DFT results

PBEsol predicts that Ba2TiSnO6 (space group P4/mmm) (+2.4% biaxial strain in the (001) plane) has a calculated smallest direct gap of 2.020 eV.
PET-OMat-S (machine-learned potential) gives monoclinic Mg3Zn5SSe7 (space group Pm) (under biaxial strain of +3% in the (010) plane, other dimensions fixed) an energy relative to the unstrained cell of 15.80 meV/atom and a mean in-plane stress, positive in tension of 3.254 GPa.
PET-OMat-S (machine-learned potential) gives orthorhombic ZrTaSiGe (space group Pmn21) a formation energy of -0.36 eV per atom.
PBEsol gives tetragonal CdCoO2 (space group P-4m2) (remark: not the ground state) a formation energy of -0.78 eV per atom.
PBEsol gives monoclinic HfZrO4 (space group Pc) a hole mass (harmonic mean over directions) of 1.832 m_e.
r2SCAN gives hexagonal Bi2InGaO6 (space group P-6m2) a hole mass (harmonic mean over directions) of 1.314 m_e.
PBEsol predicts that cubic AgIn2 (space group Fm-3m) has a formation energy of -0.03 eV per atom.
r2SCAN gives rock-salt HfC (space group Fm-3m) (at 20 GPa) a volume of 11.6 Å³ per atom.
rev-vdW-DF2 predicts that TaMo (space group R-3m) (+4.5% biaxial strain in the (0001) plane) has a volume of 17.6 Å³ per atom.
PBE+U gives tetragonal AgFeCrF6 (space group P42nm) a volume of 14.0 Å³ per atom.
PBEsol predicts that L12 ScGa3 (space group Pm-3m) (using the ScAl3 cell parameters) has a density of states within about 0.2 eV of the Fermi level of 0.458 states/eV per atom and a mean Fermi velocity of 5.996 10⁵ m/s.
PBEsol predicts that monoclinic TaNbBi2 (space group Cm) has a formation energy of 0.38 eV per atom.
LDA predicts that monoclinic Mo2S3Se (space group Cm) has a formation energy of -1.00 eV per atom.
r2SCAN predicts that orthorhombic FePO4 (space group Cmcm) (non-spin-polarized) has a density of states within about 0.4 eV of the Fermi level of 0.778 states/eV per atom and an energy relative to the ferromagnetic start of 1695 meV per Fe atom.
PBE+D3(BJ) predicts that tetragonal InBN2 (space group P-4m2) has a lowest optical phonon at the zone centre (negative if imaginary) of 243.6 cm⁻¹.
r2SCAN predicts that monoclinic TaNb5Bi6 (space group Cm) has a formation energy of 0.30 eV per atom.
PBEsol+SOC gives Cu2SSe (space group P3m1) (+0.75% uniaxial strain along [0001]) a density of states within about 0.4 eV of the Fermi level of 0.350 states/eV per atom.
PBE0@PBE predicts that α-PtO2 (space group P-3m1) (+3.6% biaxial strain in the (0001) plane, other dimensions held) has a calculated smallest direct gap of 3.909 eV.
LDA gives cubic MoCo3 (space group Pm-3m) (using the NbCo3 cell parameters) a density of states within about 0.2 eV of the Fermi level of 1.012 states/eV per atom, a mean Fermi velocity of 2.206 10⁵ m/s and a largest spin moment on one atom of 0.000 μB.
PBE+SOC gives B2 ScAg (space group Pm-3m) a density of states within about 0.2 eV of the Fermi level of 0.838 states/eV per atom and a mean Fermi velocity of 4.377 10⁵ m/s.
HSE06 predicts that tetragonal La2ScAlO6 (space group P4/mmm) (P = 6 GPa) has a calculated smallest direct gap of 4.371 eV.
PET-MAD-S 1.6 (machine-learned potential) predicts that monoclinic Ti3Cr3S (space group Cm) (biaxial ε_∥ = +2.4%, (010) plane) has a volume of 14.3 Å³ per atom.
GFN1-xTB (tight binding) gives monoclinic ZrS2 (space group P21/c) (biaxial ε_∥ = -2.4%, (001) plane) (remark: doubtful) an electron effective mass of 5.12 electron masses.
HSE06 predicts that trigonal SnSi4C5 (space group P3m1) has a calculated smallest direct gap of 3.256 eV.